Computed values

sphalerite (ZnS), (001) in-plane biaxial strain of -2.4% by revPBE -> electron band mass 0.18 m_0 [lab value: unstrained ZnS (cubic, F-43m): electron mass = 0.34 m_e]